DFT (r2SCAN) run on Zn5S4Se in Imm2, orthorhombic finished: energy of formation = -0.95 eV per atom
RPBE run on InBiFe2O6 in R3, rhombohedral finished: energy of formation = -1.15 eV per atom
rev-vdW-DF2 run on GeBiSbS4 in Cm finished: energy of formation = -0.37 eV per atom
DFT (r2SCAN) run on HfW2ZrSi4 in Pm, monoclinic finished: energy of formation = -0.38 eV per atom
DFT-PBEsol run on AgCuIn in I4mm finished: energy of formation = 0.03 eV per atom
PBEsol+D3(BJ) run on SnSi2O6 in C2, monoclinic (remark: doubtful: it includes the strain energy of another functional's geometry) finished: energy of formation = -2.22 eV per atom
DFT-PBEsol run on Sn2SeTe in P4/mmm, tetragonal finished: energy of formation = -0.33 eV per atom
LDA+SOC run on Rb4STe in R-3m, rhombohedral (remark: doubtful: it includes the strain energy of another functional's geometry) finished: energy of formation = -1.04 eV per atom
rSCAN run on LaScTiBiO6 in Pm, monoclinic (remark: doubtful: it includes the strain energy of another functional's geometry) finished: energy of formation = -3.00 eV per atom
PBE+D3(BJ) run on MoReTe4 in Cm, monoclinic finished: energy of formation = -0.05 eV per atom
SevenNet-l3i5 (machine-learned potential) run on MoReSe4 in P-6m2, hexagonal (remark: doubtful: it includes the strain energy of another functional's geometry) finished: energy of formation = -0.35 eV per atom
DFT-PBEsol run on V4C3N in Pm-3m, cubic finished: energy of formation = -0.65 eV per atom
TPSS run on MgCdZn2O4 in Ima2, orthorhombic (remark: doubtful: it includes the strain energy of another functional's geometry) finished: energy of formation = -1.59 eV per atom
DFT-PBEsol run on PbSi9 in I-4m2, tetragonal finished: energy of formation = 0.14 eV per atom
vdW-DF-cx run on CuCo2O2S2 in Imma (remark: doubtful: it includes the strain energy of another functional's geometry) finished: energy of formation = -0.74 eV per atom
RPBE run on TaSiC2 in P3m1, trigonal, P3m1 order with 25% unlike pairs (remark: doubtful: it includes the strain energy of another functional's geometry) finished: energy of formation = -0.01 eV per atom
DFT-PBE run on BaGeSi in R3m, rhombohedral finished: energy of formation = -0.32 eV per atom
SevenNet-l3i5 (machine-learned potential) run on MnFe2CoB2 in Cmm2, orthorhombic finished: energy of formation = -0.35 eV per atom
DFT (r2SCAN) run on Ta2Mo2CN3 in C2/m, monoclinic (remark: doubtful: it includes the strain energy of another functional's geometry) finished: energy of formation = -0.73 eV per atom
DFT-PBE run on Ni6B2Sn5 in P-62m finished: energy of formation = -0.17 eV per atom
PW91 run on CdHg4S5 in R3m, rhombohedral finished: energy of formation = -0.52 eV per atom
PET-OMAD-S (machine-learned potential) run on Zr3GeSi2N8 in Pm, monoclinic finished: energy of formation = -1.00 eV per atom
DFT-PBE run on YScBN3 in C2/m, monoclinic finished: energy of formation = -1.20 eV per atom
PET-OMAD-S (machine-learned potential) run on KAg2NbS4 in I-42m (remark: doubtful: it relaxed to a cell whose proportions differ from the given one's by over 8%) finished: energy of formation = -0.68 eV per atom